We ran SevenNet-l3i5+D3(BJ) (machine-learned potential) on Sc4YN5 in C2/m and found that its compression modulus is 193 GPa.
When HfSiO in P4/nmm is calculated with PBE+D3(BJ), the theoretical bandgap is 0.00 eV.
When Li4AsH in I41/a is calculated with PBE+D3, the cell volume per atom is 14.4 Å³/atom.
When MoSeO4 in P2/m (under 2.5 GPa) is calculated with DFT (PBEsol), the a is 4.587 Å, the length of lattice vector b is 3.228 Å, the lattice constant c is 4.590 Å, the D_calc is 5.838 g cm⁻³, the average nearest-neighbor distance is 1.973 Å and the shortest Se nearest-neighbour distance is 2.023 Å.
We ran PBE0 on Sr2AlTaO6 in R-3 and found that its theoretical bandgap is 5.94 eV.
When WTiS2Te2 in P-6m2 is calculated with PBE+D3(BJ), the average DOS within approximately ±0.2 eV of the Fermi level is 0.649 states/eV per atom, the spin polarisation near the Fermi level is 30.96 % and the highest spin magnetic moment among all atomic sites is 0.168 Bohr magnetons.
We ran DFT (PBE) on Cu2InGaO4 in P-3m1 (+2.4% biaxial strain in the (0001) plane, other dimensions held) and found that its E_strained − E_unstrained is 10.81 meV per atom and its average in-plane normal stress (+ tensile, − compressive) is 5.352 GPa.
When SnGe2SiO8 in Cmmm (-0.5% uniaxial strain along [100]) is calculated with HSE06@PBE, the theoretical min. direct gap is 3.691 eV.
We ran DFT (PBE) on MoRu3 in P63/mmc ((0001) biaxial strain, ε = +3%) and found that its cell volume per atom is 14.8 Å³/atom.
In the lab, LaAlO3 (Pm-3m) shows a = 3.792 Å (cubic, cubic cell). In the lab, LaAlO3 (perovskite, R-3c) shows a density of 6.532 g/cm³ (from unit-cell volume). When cubic perovskite LaAlO3 is calculated with DFT (PBEsol), the D_calc is 6.606 g cm⁻³, the average nearest-neighbor distance is 2.043 Å, the a is 3.774 Å and the average La-site bond length (12 nearest neighbors) is 2.669 Å.
We ran PW91 on cubic GeTe in Fm-3m and found that its relative total energy (R3m phase taken as zero) is 21.44 meV per atom.
When Ir2Co2P in Ccc2 is calculated with DFT (PBE), the cell volume per atom is 12.9 Å³/atom.
We ran revTPSS on CdMnTe2 in Pmmm (sheared by +2.4% between the [010] and [100] axes) and found that its magnetization M is 0.00 Bohr magnetons per atom.
In experiments on unstrained In0.5Ga0.5P (CuPt-ordered, R3m), the band gap is 1.85 eV (298 K, ordered alloy, smallest gap observed). We ran HSE06@PBE on CuPt-ordered In0.5Ga0.5P ((0001) biaxial strain, ε = -1.5%) and found that its theoretical min. direct gap is 1.563 eV.
When HfV3O8 in P-4m2 is calculated with CHGNet 0.3.0 (machine-learned potential) (remark: without LO-TO splitting), the highest Γ-point phonon frequency is 593 cm⁻¹.
When BeBi3PS4 in P-43m is calculated with revTPSS (remark: doubtful), the harmonic average of the effective mass of holes over crystal directions is 0.445 m₀.